Computed values

With r²SCAN+rVV10, we obtain for the band of the symmetric N-H stretch of weakly hydrogen-bonded NH2 bonded to Si (one mode per cell) at the reacting site before the step N-H* + SiH2I2 → N-SiH2I* + HI on β-Si3N4(0001) with 6.0 NH2/nm² and 6.0 NH/nm² (1.5 nm² surface cell) (remark: such values missed their lab check in r2SCAN+rVV10; rough for a hydrogen-bonded group) an anharmonic vibrational frequency in the Morse approximation of 3340 1/cm.

With RPBE, we obtain for LuCd2 intermetallic (space group P6/mmm) (remark: not checked against measurements; the phonons aren't converged; the lattice has imaginary phonons at 295 K in one or more functionals) a ρ₀λ product along a (constant mean free path approximation) of 13.1 ×10⁻¹⁶ Ω m², a ρ₀λ product along c (constant mean free path approximation) of 8.06 ×10⁻¹⁶ Ω m² and a (ρ₀λ)_avg, average over transport directions, constant mean free path of 10.8 ×10⁻¹⁶ Ω m².

With r²SCAN+rVV10, we obtain for the reaction Si-O + NH3 → Si-NH2 + H-O of one molecule with one Si-O bond in non-crystalline SiO2 (single typical site: bond length 1.61 Å, Si under attack with 4 O neighbors, departing O with 2 Si neighbors and a bond angle of 158°) (remark: not checked against measurements; a learned potential made the glass; other bonds change too) a ΔE(free molecule + empty glass → pre-reaction complex) of -0.64 eV.

Calculations on 90° Shockley partial dislocation with an C interstitial in Si (space group Fd-3m) (Burgers vector 1/6⟨112⟩, line along ⟨110⟩, glide plane (111), core structure: glide set, with the double-period reconstruction, one defect per 15.4 Å of line) with DFT-r2SCAN yield a nearest-neighbor distance of C at the dislocation core, charge state 0 of 1.77 Å, a Löwdin Q(C), core site, charge state 0 of -0.99 e, a core-centre distance of the minimum-energy site, charge 0 of 1.0 Å and a ΔV/V (Voronoi) of its most favorable site in the clean core (q = 0) of 2.0 %.

Calculations on RhF5* + AlH3F* → RhHF5* + AlH2F* on RhAl(110) (Al/Rh termination) with harmonic transition-state theory on r²SCAN+rVV10//rev-vdW-DF2 (remark: the same calculation in rev-vdW-DF2 missed its lab check on barriers; the surface itself rearranges; only an estimate, as no saddle converged; further bonds break past the saddle) yield a log10 k_b (s⁻¹ per site, unit coverages) at 300 °C of 13.1.

With r²SCAN-D4//ωB97X-D3(BJ), we obtain for gaseous Si(CH2Ph)F3 (name: (benzyl)trifluorosilane) (remark: not checked against measurements; the ion is at best metastable) an anion VDE of 1.59 eV.

With LC-ωPBE-D3(BJ)/SMD//B3LYP-D4, we obtain for the aqueous cleavage of the Si-Cl bond of Si(OSiH3)3-Cl (a cluster model of SiO2 with leftover Cl) by HF (reactants plus 3 explicit H2O, etchant conc. 1 M, direct non-adduct route) (remark: this method missed its lab check) a Gibbs free energy of activation ΔG‡ at 25 °C for the greatest climb from the reactants or any previously reached minimum of 55.2 kJ/mol and a decadic logarithm of the Eyring–Polanyi rate per bond in s⁻¹ at 25 °C with etchant at 1 mol dm⁻³ of 3.1.

Calculations on the initial uptake of RuO4 after the inhibitor butanal (100 Pa; a full layer wherever it stays) on pristine Ru(0001) against a methylated amorphous SiO2 model of SiOCH bearing 2.8 Si-CH3 and 1.4 OH groups per nm² (P_prec = 10 Pa) with transition-state theory on r²SCAN+rVV10 (no better than guessing on published processes) (remark: this method missed its lab check on sticking probabilities; first steps on ideal surfaces, not a film's selectivity; one patch of a glass that a learned potential made; the slab may have a lower form; this approach missed its lab check on selectivity; uptake on SiOCH may be too low) yield a log10 of the ratio of the uptake rate on Ru(0001) to that on SiOCH at 150 °C of 13.2, a log10 of the ratio of the uptake rate on Ru(0001) to that on SiOCH at 250 °C of 11.4 and a log10 of the ratio of the uptake rate on Ru(0001) to that on SiOCH at 350 °C of 10.1.

With r²SCAN with semicore states, we obtain for an O atom (bonded to 3 In at 2.08 to 2.24 Å) in amorphous In-Ga oxide (In:Ga = 3:1) (defect-free, quenched sample 1) (remark: such values missed their lab check; a learned potential made the glass) a nuclear quadrupole coupling constant C_Q of ¹⁷O of -3.88 MHz.

Calculations on CoCp(CO)2 adsorbed on bare α-Al2O3(0001) (coverage 0.73 per nm², intact) with ωB97M-V//r²SCAN+rVV10 (remark: not checked against measurements) yield an E_slab+ads − E_slab − E_ads,free of -1.46 eV.

Calculations on the gas-phase reaction PH2(tBu) + HF → PH(tBu)F + H2 with PBE0-D3(BJ) yield a magnitude of the imaginary frequency at the transition state of 1130 1/cm, a R_TS(F-H) for bond breaking of 1.355 Å, a R_TS(P-H) for bond breaking of 1.769 Å, a r_TS(H-H, forming) of 0.871 Å and a d(P-F) of the forming bond in the transition state of 2.003 Å.

Calculations on the gas-phase reaction CrO2(OtBu)2 → CrO2(OH)(OtBu) + Me2C=CH2 with ωB97M-V//PBE0-D3(BJ) (remark: not checked against measurements) yield a reaction enthalpy change, ΔH_rxn (298 K) of 80.1 kJ/mol, a ΔG_r at 298 K and 1 bar of 22 kJ/mol, a ΔG_r at 500 K and 1 bar of -19 kJ/mol and a ΔG_r at 700 K and 1 bar of -60 kJ/mol.

Calculations on the reaction CH3N* → CH2N* + H* on Si-terminated tetragonal MoSi2(112) with harmonic transition-state theory on r²SCAN+rVV10//rev-vdW-DF2 (remark: the same calculation in rev-vdW-DF2 missed its lab check on barriers; the surface itself rearranges; the barrier may be too low, as DFT didn't follow the whole path) yield a log10 k_f(200 °C) in s⁻¹ of -1.5, a log10 k_f(300 °C) in s⁻¹ of 1.0, a log10 k_f(400 °C) in s⁻¹ of 2.8 and a log10 k_b (s⁻¹ per site, unit coverages) at 300 °C of 1.9.

With optB88-vdW//rev-vdW-DF2, we obtain for CCCHO adsorbed on the Mo(110) surface (remark: the same calculation in rev-vdW-DF2 missed its lab check) an E_f [CH4(g)/H2O(g)/H2(g) reference] of 2.26 eV.

Calculations on a neutral B atom interacting with a neutral I atom in vacuum (pair energy minus the sum of the isolated-atom energies, lowest state found) with scalar-relativistic ωB97M-V (remark: not checked against measurements; the basis may hold a barely bound electron too tightly) yield an interatomic potential at 0.15 Å of 8752.4 eV.

Calculations on the gas-phase dissociative ionization e⁻ + cod → C8H11 (SMILES [CH]1/C=C\CC/C=C\C1) + H⁺ + 2 e⁻ (parent molecule: 1,5-cyclooctadiene) with B2GP-PLYP-D3(BJ)//ωB97X-D3(BJ) (remark: this method's mean absolute error is over its lab check's limit) yield a thermodynamic energy threshold E_thr at 0 K of 17.15 eV.

With DFT-r2SCAN, we obtain for a Ga atom (with a share of the trapped electrons; neighbours O at 1.87, 1.88 and 1.92 Å; nearest metal Ga at 2.40 Å; 4.55 Å from the defect) at an O vacancy holding one H (charge -1; as H on metal; the missing O was bonded to 1 In and 2 Ga; nearest metals Ga at 1.6 Å, In at 2.1 Å, Ga at 2.5 Å, Zn at 3.4 Å and In at 3.5 Å) in low-density non-crystalline InGaZnO4 (mass density 5.53 g/cm³) (remark: such values missed their lab check; a learned potential made the glass; metals trap two of the electrons, and in HSE06 such forms are almost never as stable as charge +1; includes a lasting rearrangement of the glass) a ⁷¹Ga quadrupole coupling C_Q (eQV_zz/h) of -23.4 MHz and an EFG asymmetry parameter η of 0.61.

With r²SCAN+rVV10 on rescaled rev-vdW-DF2 geometries, we obtain for outward diffusion of F at the Si-terminated CoSi2(111) surface (the most weakly bound atom of an adsorbed layer of 4.0 F atoms/nm² (2 per cell), with the others left on the surface, from its most stable site 2.58 to 5.16 Å deep to that up to 2.58 Å deep) (remark: not checked against measurements; the thin clean slab is slightly more stable with its upper planes slid; a whole plane shifted sideways, so it may depend on the slab's size; the saddle leads to a state with a displaced host atom) a zero-point-exclusive overall barrier height of 0.36 eV.

With HSE06 on r²SCAN geometries, we obtain for a Zn atom (bonded to 4 O; 2.45 Å from the defect) at interstitial H (charge +1; as a hydroxyl; nearest metals Zn at 2.4 Å, Ga at 2.5 Å, Zn at 2.7 Å, Zn at 2.7 Å and Zn at 2.7 Å) in amorphous In-Ga-Zn oxide (In:Ga:Zn = 1:1:4) (remark: such values missed their lab check; a learned potential made the glass; includes a lasting rearrangement of the glass; the sign means little, as η is near 1) a ⁶⁷Zn quadrupole coupling constant (C_Q) of -16.8 MHz.

With DFT-r2SCAN, we obtain for an O atom (bonded to 3 In; 3.70 Å from the defect) at an O vacancy holding one H (charge +1; as H on metal; the missing O was bonded to 1 In and 2 Ga; nearest metals Ga at 2.1 Å, Ga at 2.4 Å, In at 2.7 Å, Zn at 3.2 Å and Zn at 3.2 Å) in In-Ga-Zn oxide (amorphous, 2:1:2 metal atomic ratio) (remark: not checked against measurements; a learned potential made the glass; without the cell's charged background, about 0.2 eV higher per unit of positive charge; with the core hole its sign may differ) an initial-state O 1s core-level binding energy shift relative to the O average in the defect-free film of -0.32 eV and an initial-state contribution to the O 1s binding energy shift, referenced to the same atom with no defect present of 0.37 eV.

Calculations on the hafnium self-interstitial in monoclinic HfO2 (net spin moment: 0 μB for charge +4, 1 μB for charge +3) with DFT-r2SCAN (remark: the host also self-traps holes; such values missed their lab check) yield an emission FWHM at 0 K for hole capture in charge state +3 of 0.47 eV.

Calculations on the (4 3 -1) free surface of Ta (space group Im-3m) (stepped surface with (110) terraces, unreconstructed) with DFT-PBEsol (remark: not checked against measurements) yield a surface formation energy of 2.8 J m⁻².

With rev-vdW-DF2, we obtain for an ordered monolayer of the thiol C11H24S (R-SH → RS* + H*, R = undecyl, H* on a surface anion) on (-111) face of bare monoclinic ZrO2 (molecules packed at 4.51 per nm², 2 to a cell) (remark: this kind of calculation missed its lab check; such changes were mostly too negative; protons moved, so the layer isn't quite the equation's product) a coating-induced vacuum level shift without band bending of -0.67 eV.

Calculations on the reaction Mo(MeCp)(CO)2(NO) → C8H6MoNO3* + H* (by C-H scission; Mo(MeCp)(CO)2(NO) = dicarbonyl(methylcyclopentadienyl)(nitrosyl)molybdenum) on Cu2O(100) with 5.6 bridging OH per nm² (a model of copper's native oxide) (1.43 nm² cell) with r²SCAN+rVV10 (remark: not checked against measurements) yield a reaction energy with the products still adsorbed and the surface annealed, referenced to the separated reactants of -0.34 eV.

Calculations on the reaction TiF4* + AlCl3* → AlCl3F* + TiF3* on Al-terminated γ-TiAl(110) with r²SCAN+rVV10//rev-vdW-DF2 (remark: this method puts whole depositions too far uphill; the energy of spin polarization is rev-vdW-DF2's; the slab's lower magnetic state isn't used) yield a ΔE_r (each adsorbed species calculated separately) of 0.90 eV.

With ωB97M-V//ωB97X-D3(BJ), we obtain for gaseous LuBr (name: lutetium monobromide) a spin multiplicity of the ground state of 1.

With harmonic transition-state theory on r²SCAN+rVV10//rev-vdW-DF2, we obtain for the elementary step CH3C(CH3)NH* → CH3C(CH3)N* + H* at the N/Ti-terminated (100) surface of TiN (remark: the same calculation in rev-vdW-DF2 missed its lab check on barriers) a log10 k_f(200 °C) in s⁻¹ of 3.2, a log10 k_f(300 °C) in s⁻¹ of 5.0, a log10 k_f(400 °C) in s⁻¹ of 6.2, a log10 k_b (s⁻¹ per site, unit coverages) at 300 °C of 7.4 and a log10 of the reaction probability per incident gas molecule at 300 °C of -2.4.

With DFT-r2SCAN, we obtain for an extra Li atom in amorphous W2N (relaxed from the largest voids, mean over sites) (remark: not checked against measurements; a learned potential made the glass; the glass settled further at some sites) a heat of solution relative to bulk Li of -0.99 eV.

With rev-vdW-DF2, we obtain for an ordered monolayer of the phosphonic acid C6H6F9O3P (R-PO(OH)2 → RPO3H* + ½ H2, R = 1H,1H,2H,2H-perfluorohexyl) on clean Cu(111) single-crystal surface (remark: this kind of calculation missed its lab check) a surface density that minimises the energy per adsorbed molecule (2.6, 3.04 and 3.64 compared) of 3.64 molecules/nm².

With scalar-relativistic PBE0, we obtain for a neutral Ga atom interacting with a neutral Re atom in vacuum (pair energy minus the sum of the isolated-atom energies, lowest state found) (remark: not checked against measurements) an interatomic potential at 0.8 Å of 458.0 eV and an interatomic potential at 0.9 Å of 276.6 eV.

Calculations on TaF2(NH2)⁺ → NH2⁺ + TaF2 (gas phase) with ωB97M-V//ωB97X-D3(BJ) (remark: not checked against measurements; a ground state's spin is unsure) yield a D(0 K) of 8.55 eV.

Calculations on a surface Ir atom (bonded to 9 Ir, and to Cl and Zr of the adsorbate; 0.1 Å above the adsorbate-free surface's top heavy atom) beside intact adsorbed ZrCl4 on bare Ir(111) (coverage 0.98 per nm²) with PBEsol ΔSCF on r²SCAN+rVV10 geometries (remark: its lab check passed, but had no case like this) yield a BE(Ir 4f7/2) relative to the Fermi edge with single-line experimental calibration of 60.54 eV and a ΔBE(Ir 4f7/2) vs. the substrate peak of -0.27 eV.